Simulation summary

| Crystal | Symmetry | Case | Theory | Remark | Result |
|---|---|---|---|---|---|
| a single Ru adatom on two layers of pseudomorphic Ru on Ir(111) | - | - | r2SCAN+rVV10 | not checked against measurements; the added element's arrangement is assumed | hopping barrier along the easiest diffusion direction 0.599 eV |
| initially bare amorphous InGaZnO4, after replacing 1.7 O per nm² by 2 Br each | - | 1.16 nm² cell | HSE06//r2SCAN+rVV10 | one patch of a glass that a learned potential made | vacuum level shift relative to the unmodified surface, referenced to the electrostatic potential deep in the slab 0.28 eV |
| pristine W(110) | - | surface W atom (bonded to 10 W, and to C of the adsorbate; level with the adsorbate-free surface's top heavy atom; one of 2 alike) beside the adsorbed product of the step RuCp2 → Ru(C5H5)* + C5H5*, surface coverage 0.88 nm⁻² | RPBE ΔSCF on r2SCAN+rVV10 geometries | its lab check passed, but had no case like this; the product may have lower forms | W 4f7/2 core-level binding energy relative to E<sub>F</sub> (calibrated against one experimental peak) 31.11 eV; W 4f7/2 binding energy shift relative to the substrate peak -0.28 eV |
| gas-phase reaction BiEt2 → BiEt + Et | - | - | a collision-limit estimate on PBE0-D3(BJ) | not checked against measurements | upper limit of log10 k∞ (k∞ in s⁻¹) at 200 °C 2.9; upper limit of log10 k∞ (k∞ in s⁻¹) at 300 °C 5.8; upper limit of log10 k∞ (k∞ in s⁻¹) at 400 °C 7.8 |
| the reaction Al(C2H5)3Cl* → Al(C2H5)3* + Cl* on Al/Sc-terminated Al3Sc(111) | - | - | optB88-vdW//rev-vdW-DF2 | this method puts whole depositions too far uphill | ΔE<sub>rxn</sub> (species adsorbed separately) -0.40 eV |
| bare Cu(111) | - | reaction [C5H7O2]* + Hf(OiPr)4 → OiPr* + [C5H7O2]Hf(OiPr)3* (Hf(OiPr)4 = tetraisopropoxohafnium) at a full inhibitor layer of acetylacetone (enol) (bound by Hacac → C5H7O2* + ½ H2; 2.7 per nm²), 1.48 nm² cell, gas at 10 Pa | transition-state theory on rev-vdW-DF2//r2SCAN+rVV10 | not checked against measurements; a product has no bond to the surface, and might desorb; an unconfirmed saddle; the product can fall back, so it assumes a further step that takes 1 s; with estimated vibrations | log10 of the net rate per site in s⁻¹ at 150 °C, ignoring competing reactions -5.2; log10 of the net rate per site in s⁻¹ at 250 °C, ignoring competing reactions -7.0; log10 of the net rate per site in s⁻¹ at 350 °C, ignoring competing reactions -8.4 |
| TS of the ligand exchange SiH<sub>3</sub>N(CH<sub>3</sub>)<sub>2</sub>(g) + SiH<sub>2</sub>I<sub>2</sub>(g) → SiH<sub>3</sub>I(g) + SiH<sub>2</sub>IN(CH<sub>3</sub>)<sub>2</sub>(g) | - | along the singlet reaction coordinate | ωB97X-D3(BJ) | - | unsigned imaginary frequency ν<sub>i</sub> 251 1/cm; Hirshfeld charge of the first reactant fragment 0.16 e |
| free-standing (010) slab of polar orthorhombic (Pca21) ZrO<sub>2</sub> with 3 cation layers | - | without surface passivation, polar axis along [001] | r2SCAN+rVV10 | not checked against measurements; it may have no barrier to the lower form; only metastable; the k-mesh can miss a band edge | E<sub>vac</sub> − E<sub>VBM</sub> at the surface with the higher E<sub>vac</sub> 7.35 eV; ionization energy of the surface with the lower vacuum level 7.03 eV; depth of the conduction band minimum below the higher of the two surface vacuum levels 3.59 eV; electron affinity E<sub>ea</sub> of the termination with the lower vacuum energy 3.27 eV; computed band-gap energy (counting any surface states) 3.76 eV |
| monoclinic HfO<sub>2</sub> | P2<sub>1</sub>/c | In on the Hf site (In<sub>Hf</sub>) | DD-RSH-CAM | this method missed its lab check | charge-state transition level (3+/2+) referenced to the VBM 0.30 eV; charge-state transition level (3+/2+) under the CBM 6.48 eV; charge-state transition level (2+/+) referenced to the VBM 0.94 eV; charge-state transition level (2+/+) under the CBM 5.85 eV; charge-state transition level (+/-) referenced to the VBM 1.69 eV; charge-state transition level (+/-) under the CBM 5.09 eV |
| pseudomorphic nickel on a bare TiN (100) surface | - | overlayer coverage Θ = 1 monolayer | r2SCAN+rVV10 | - | work function, φ 4.46 eV; nearest-neighbor distance from the first layer to substrate N 1.87 angstrom; Bader charge per atom in the first layer -0.06 e; magnitude of the topmost atomic layer's Hirshfeld magnetic moment per atom (spin only) 0.92 μ_B; top-layer ε<sub>d</sub> relative to E<sub>F</sub> -1.69 eV |
| Sc-doped polar orthorhombic Hf<sub>0.5</sub>Zr<sub>0.5</sub>O<sub>2</sub> (Pca2₁) with Sc on 6.25% of cation sites and charge-compensating vacancies on 1.56% of O sites | - | (001) film with ε<sub>xx</sub> = ε<sub>yy</sub> = 0% in the film plane, one Hf<sub>15</sub>Zr<sub>15</sub>Sc<sub>2</sub>O<sub>63</sub> SQS supercell, homogeneous reversal via space group Pbcm, O atoms traversing the cation planes | LDA | not checked against measurements | activation barrier for ferroelectric switching 150.2 meV per formula unit; energy difference between the reversed and initial states at fixed dopant positions 2.2 meV per formula unit; switched charge density along c divided by two (P<sub>s</sub>) 66.6 μC/cm² |
| diamond cubic Si | - | Cl substitutional (Cl<sub>Si</sub>), net spin moment: 0 μB for charge +1, 1 μB for charge 0 | DD-r2SCAN | the spin is unsure; may be a broken-symmetry spin state; such values missed their lab check | reorganisation energy λ for q = +1, starting at the q = 0 equilibrium geometry 0.18 eV; Huang–Rhys factor for lattice relaxation after the charge-state change 0 → +1, evaluated in charge state +1 9.9; ħω_eff, charge state q = +1, along the +1/0 configuration coordinate 18 meV; reorganisation energy λ for q = 0, starting at the q = +1 equilibrium geometry 0.15 eV; Huang–Rhys factor for lattice relaxation after the charge-state change +1 → 0, evaluated in charge state 0 8.0; ħω_eff, charge state q = 0, along the +1/0 configuration coordinate 18 meV |
| zinc-blende AlAs | F-43m | Ta on Al's site, neutral, 2 unpaired electrons | r²SCAN | - | Ta displacement from the ideal lattice site 0.00 angstrom |
| TiC | Fm-3m | H trapped at a vacancy of Ti, H next to 5 Ti, host C displaced off the lattice sites | RPBE on rescaled r2SCAN geometries | not checked against measurements; the lone vacancy reconstructs, with host C displaced off the lattice sites | interstitial H–vacancy binding energy without zero-point correction (positive = attractive) 1.63 eV; zero-point-corrected vacancy binding energy E<sub>bind</sub> of interstitial H (ZPE from r2SCAN, positive when binding is favorable) 1.77 eV |
| amorphous In-Ga-Zn oxide (In:Ga:Zn = 4:2:3) | - | O atom (bonded to 1 In, 1 Ga and 1 Zn at 1.86 to 2.16 Å), defect-free, quenched sample 3 | r²SCAN | such values missed their lab check; a learned potential made the glass | NQCC C_Q for ¹⁷O 4.68 MHz; asymmetry η<sub>Q</sub> of the quadrupole coupling tensor 0.16 |
| quartz (SiO<sub>2</sub>) | P3<sub>2</sub>21 | K at an interstitial site (K<sub>i</sub>), minimum-energy configuration at every charge state | HSE | depends on the cell's size; not checked against measurements | lowest eigenvalue of the elastic dipole tensor in charge state +1, with the Fermi level at the VBM (positive for lattice expansion) 3.7 eV; middle eigenvalue of the elastic dipole tensor, charge state +1, E<sub>F</sub> at the valence band maximum (positive for lattice expansion) 4.0 eV; largest eigenvalue of the defect force-dipole tensor at charge +1, with the Fermi level at the valence band edge (positive when the defect expands the lattice) 9.6 eV |
| H-terminated Si(001)-(2×1) | - | reaction H* + H* → H2(g) (recombinative desorption) at neighbouring atoms of two dimers in one row (Si-H and C-H), cell cross-section 2.36 nm² parallel to the surface | r2SCAN+rVV10 | - | R(H-H) in the transition-state geometry, new bond 0.91 angstrom; d(Si–H) at the TS (bond cleaved) 2.09 angstrom; d(C–H) at the TS (bond cleaved) 1.71 angstrom; ν<sub>i</sub>(TS), lower bound 774 1/cm |
| gaseous Si(iPr)3 | - | name: triisopropylsilicon | binary-encounter-Bethe (BEB) theory on Hartree-Fock orbitals with an ωB97M-V threshold | not checked against measurements | Maxwellian-averaged ionization rate coefficient at an electron temperature of 2 eV 1.1e-15 m³/s; Maxwellian-averaged ionization rate coefficient at an electron temperature of 3 eV 6.5e-15 m³/s; Maxwellian-averaged ionization rate coefficient at an electron temperature of 5 eV 3.8e-14 m³/s; Maxwellian-averaged ionization rate coefficient at an electron temperature of 10 eV 1.9e-13 m³/s |
| tetragonal WSi2 | I4/mmm | - | LAK | not checked against measurements | total Fermi surface area, summed over both spins 5.69 Å⁻²; v<sub>F</sub> (Fermi-surface average) 8.03 ×10⁵ m/s; electronic density of states at the Fermi energy, N(E<sub>F</sub>) 0.0595 states/(eV atom) |
| the reaction CH2NH2* → CHNH2* + H* on Si-terminated tetragonal MoSi2(112) | - | - | harmonic transition-state theory on RPBE//rev-vdW-DF2 | the surface itself rearranges | log10 k<sub>b</sub> (s⁻¹ per site, unit coverages) at 300 °C 1.3 |
| the product complex of the gas-phase ligand exchange SiF4 + Al(C2H5)3 → SiF3CH2CH3 + Al(C2H5)2F | - | singlet | ωB97X-D3(BJ) | - | Al-F internuclear distance for the bond formed in going from reactants to products 1.69 angstrom; Mayer bond order of the Al–F bond formed in the reaction 0.93 |
| clean a-Al<sub>2</sub>O<sub>3</sub> | - | reaction Al(hfac)* + Hhfac(g) → Al(hfac)2* + H* (on O) at a top Al atom (originally bonded to 3 O), simulation cell with a 1.11 nm² cross-section parallel to the surface | RPBE//r2SCAN+rVV10 | not checked against measurements; a state may be metastable; crowded by its periodic images; one patch of a glass that a learned potential made | reaction energy of ligand uptake -0.50 eV |
| dissociation of adsorbed CH<sub>3</sub>NH into adsorbed CH<sub>2</sub>NH and an adsorbed H atom on Si-terminated PtSi(011) (axes b < a < c) | - | - | rev-vdW-DF2 | - | C-H separation at the saddle point for the dissociating bond 1.72 angstrom; magnitude of the imaginary vibrational wavenumber at the saddle point, slab kept rigid 697 1/cm; net atomic Bader charges summed over the adsorbate in the transition state -0.80 e; change in forward activation energy on including zero-point energy -0.12 eV |
| Sm-doped polar orthorhombic HfO<sub>2</sub> (Pca2₁) with Sm on 12.5% of cation sites and charge-compensating vacancies on 3.12% of O sites | - | cell relaxed to zero stress, single Hf<sub>28</sub>Sm<sub>4</sub>O<sub>62</sub> SQS, all units switched together through Pbcm, oxygen penetrating the cation planes | r²SCAN | not checked against measurements | activation barrier for ferroelectric switching 185.4 meV per formula unit; energy difference between the reversed and initial states at fixed dopant positions 28.8 meV per formula unit; switched charge density along c divided by two (P<sub>s</sub>) 69.7 μC/cm² |
| amorphous In-Ga-Zn oxide (In:Ga:Zn = 4:1:1) | - | In atom (bonded to 6 O; to 5 O without the defect; 3.80 Å from the defect) at an O vacancy (charge +2; the missing O was bonded to 2 In, 1 Ga and 1 Zn; nearest metals Ga at 2.3 Å, In at 2.3 Å, In at 2.5 Å, Zn at 2.7 Å and In at 3.6 Å) | r²SCAN | not checked against measurements; a learned potential made the glass; includes a lasting rearrangement of the glass; without the cell's charged background, about 0.2 eV higher per unit of positive charge; with the core hole its sign may differ | initial-state In 1s core-level binding energy shift relative to the In average in the defect-free film 0.32 eV; defect-induced initial-state shift in the In 1s binding energy of the same atom 0.13 eV |
| pristine Al(111) | - | surface Al atom (bonded to 9 Al, and to Ti of the adsorbate; level with the adsorbate-free surface's top heavy atom; one of 2 alike) beside intact adsorbed TiCl4, surface coverage 0.91 nm⁻² | r2SCAN ΔSCF on r2SCAN+rVV10 geometries | its lab check passed, but had no case like this | Al 2p3/2 core-level binding energy relative to E<sub>F</sub> (calibrated against one experimental peak) 72.46 eV; Al 2p3/2 binding energy shift relative to the substrate peak -0.19 eV; ΔBE_initial(Al 2p3/2) vs. substrate peak -0.21 eV; screening component of the substrate-referenced aluminum 2p3/2 binding-energy shift 0.02 eV |
| bare Ru(0001) surface | - | (cyclopentadienyl)tris(dimethylamido)hafnium adsorbed on a full inhibitor layer of 2,2,6,6-tetramethyl-3,5-heptanedione (enol) (bound by Hthd → C11H19O2* + ½ H2; 1.9 per nm²), less one molecule per cell,, 10 Pa gas pressure, 1.57 nm² cell | transition-state theory on optB88-vdW//r2SCAN+rVV10 | not checked against measurements; with estimated vibrations | log10 of the fractional coverage of physisorbed or chemisorbed intact molecules in equilibrium with the gas at 250 °C, not counting reactions 0.0 |
| β-Si3N4(0001) with 6.0 F and 6.0 NH per nm² | - | surface Si atom (bonded to F and 2 N, and to F of the adsorbate; 0.4 Å below the adsorbate-free surface's top heavy atom) beside reacted F2 (split into F (on N) and F (on Si)), surface coverage 0.67 nm⁻² | HSE06 ΔSCF on r2SCAN+rVV10 geometries | its lab check passed, but had no case like this; other products may be lower | E<sub>B</sub>(Si 2p3/2) (adsorbate-free surface E<sub>vac</sub> = 0, calibrated to one experimental line) 108.10 eV; Si 2p3/2 binding energy shift relative to the substrate peak 1.24 eV |
| SiCl(CH<sub>3</sub>)<sub>3</sub> + HI → SiI(CH<sub>3</sub>)<sub>3</sub> + HCl (gas-phase protonolysis) | - | - | r2SCAN-D4//ωB97X-D3(BJ) | - | molar reaction enthalpy Δ<sub>r</sub>H at T = 298 K 17.5 kJ/mol |
| CsCl-type PdBe | - | - | GGA-PBEsol | not checked against measurements; the lattice has imaginary phonons at 295 K in one or more functionals | total Fermi surface area, summed over both spins 37.9 Å⁻²; v<sub>F</sub> (Fermi-surface average) 8.34 ×10⁵ m/s; electronic density of states at the Fermi energy, N(E<sub>F</sub>) 0.534 states/(eV atom) |
| D8m W<sub>5</sub>Si<sub>3</sub> | - | - | TASK | not checked against measurements | G/A (ballistic) across (001) 0.419 ×10¹⁵ S/m²; G/A (ballistic) across (100) 0.487 ×10¹⁵ S/m²; G/A (ballistic) across (110) 0.463 ×10¹⁵ S/m²; G/A (ballistic) across (101) 0.446 ×10¹⁵ S/m²; G/A (ballistic) across (111) 0.453 ×10¹⁵ S/m²; direction-averaged specific Sharvin conductance 0.467 ×10¹⁵ S/m² |
| Al(C<sub>2</sub>H<sub>5</sub>)<sub>2</sub>* + TaF<sub>5</sub>* -> Al(C<sub>2</sub>H<sub>5</sub>)<sub>2</sub>F* + TaF<sub>4</sub>* on Al-terminated Al<sub>3</sub>Ta (110) | - | - | rev-vdW-DF2 | this method puts whole depositions too far uphill | ΔE<sub>rxn</sub> (species adsorbed separately) -0.78 eV |